Computed values

[MACE-MPA-0 (machine-learned potential)] Ru7Al (Fmm2, orthorhombic): E_form = -0.06 eV per atom
[HSE06] Na4Br2IClF4 (Amm2, orthorhombic) (remark: doubtful: it includes the strain energy of another functional's geometry): E_form = -1.82 eV per atom
[optB88-vdW] AlSBr (Pmn21, orthorhombic): E_form = -1.43 eV per atom
[r2SCAN] Pb2SbBr (R-3m, rhombohedral): E_form = -0.51 eV per atom
[PBEsol] Ag2IrCuAl2 (F222, orthorhombic): E_form = -0.14 eV per atom
[HSE06] Ga2Al3P3As2 (R3m, rhombohedral): E_form = -0.61 eV per atom
[LDA] Rb3Bi3Te2SSe3 (Cm, monoclinic) (remark: doubtful: it includes the strain energy of another functional's geometry): E_form = -0.71 eV per atom
[TM] La2Co2NiPtAs4 (C222, orthorhombic) (remark: doubtful: it includes the strain energy of another functional's geometry): E_form = -0.83 eV per atom
[rVV10] wurtzite BeS (P63mc): E_form = -1.21 eV per atom; vs experiment: BeS (F-43m): formation enthalpy -55.8 kcal/mol (298 K)
[PET-OMat-S (machine-learned potential)] Zr2Si (I4/mcm, tetragonal): E_form = -0.79 eV per atom; vs experiment: formation enthalpy -50 kcal/mol (CuAl2 type, 298 K)
[HSE06] Pt2CuAl (P4/mmm): E_form = -0.85 eV per atom
[PBEsol] Hg2Zn4S5Se (R3m, rhombohedral): E_form = -0.57 eV per atom
[r2SCAN] CaCu2O3 (Cmmm, orthorhombic): E_form = -1.53 eV per atom
[SCAN+rVV10] CaPtH2 (R-3m, rhombohedral): E_form = -0.67 eV per atom
[r2SCAN] Lu4PAsBi2 (P2/m, monoclinic): E_form = -1.29 eV per atom
[rVV10] ordered Ti0.25Zr0.75 (Pmm2, orthorhombic) (remark: doubtful: it includes the strain energy of another functional's geometry): E_form = 0.06 eV per atom
[HSE06] TlIn4I2Br3 (Imm2, orthorhombic): E_form = -0.71 eV per atom
[HSE06] Ba2AgAuO4 (C2/m, monoclinic): E_form = -1.45 eV per atom
[MACE-MPA-0 (machine-learned potential)] NiAgTe (P4/nmm, tetragonal): E_form = -0.04 eV per atom
[PET-OMAD-S (machine-learned potential)] NbPd (P4/mmm, tetragonal): E_form = -0.33 eV per atom
[HSE06] Pb3Nb2O8 (R-3m): E_form = -1.93 eV per atom
[PBEsol] Al2InP3 (P6322, hexagonal): E_form = -0.18 eV per atom
[HSE06] In4AsBi3 (P-43m, cubic): E_form = -0.11 eV per atom
[SevenNet-0 (machine-learned potential)] AgIr7 (P4/mmm, tetragonal): E_form = 0.10 eV per atom
[optB86b-vdW] HfInSe (P4/nmm, tetragonal): E_form = -0.65 eV per atom
[SevenNet-0 (machine-learned potential)] MgTiF6 (C2/m): E_form = -3.47 eV per atom
[vdW-DF2] Sr3Zn2O5 (Immm, orthorhombic): E_form = -2.67 eV per atom
[r2SCAN] Sr2ZnTeO6 (C2/m, monoclinic): E_form = -2.23 eV per atom
[HSE06] SnSiTe3 (P-31m, trigonal) (remark: doubtful: it includes the strain energy of another functional's geometry): E_form = -0.18 eV per atom
[optB88-vdW] AgZn2GaSe4 (I-42m) (remark: doubtful: it includes the strain energy of another functional's geometry): E_form = -0.56 eV per atom
[SevenNet-l3i5 (machine-learned potential)] Rb2RuBr6 (Fm-3m, cubic): E_form = -1.08 eV per atom
[SevenNet-0 (machine-learned potential)] Tl3GaP4 (Pm, monoclinic): E_form = 0.08 eV per atom